Formula & Space group & Case & Functional & Result \\
\hline
HNiOCl & #186 & - & HSE06 & average volume per atom 13 Å³ per atom \\
In5P2As2Sb & #8 & Sn dopant on an In site (Sn_In) (next to 2 As and 2 P), 1 in every 15 substituted & PBEsol & calculated energy separation between the highest filled and lowest empty states 0.000 eV \\
(110) Ba2SeTe surface & #123 & thickness t = 10.1 Å & PBEsol & E_vac − E_CBM 2.7 eV \\
(100) Cu2SrSi2 surface & #139 & thickness t = 8.3 Å & PBEsol & electronic DOS in a window of about ±0.2 eV centered on the Fermi energy 0.379 states/eV per atom \\